Simulation summary

Compound & Symmetry & Functional & Remark & ΔHf [eV atom⁻¹] & expt. \\
\hline
RhCoPtAl3 & Immm & r²SCAN & doubtful: it includes the strain energy of another functional's geometry & -0.90 & - \\
AsI3 & R-3 & MACE-MPA-0+D3(BJ) (machine-learned potential) & - & -0.57 & formation enthalpy = -58.158 kJ/mol (298.15 K) \\
Cs2CdSe2O6 & R-3m & LDA & doubtful: it includes the strain energy of another functional's geometry & -1.50 & - \\
Bi4Se3SI4 & Pm & LDA & - & -0.57 & - \\
SrGaSiH & P3m1 & SevenNet-l3i5 (machine-learned potential) & - & -0.41 & - \\
ZnAgZr4 & Cmmm & PET-OMAD-S (machine-learned potential) & - & -0.14 & - \\
TaPbSe2 & P-6m2 & GGA-PBE & - & -0.66 & - \\
WPtNi & Imm2 & LDA & doubtful: it includes the strain energy of another functional's geometry & -0.26 & - \\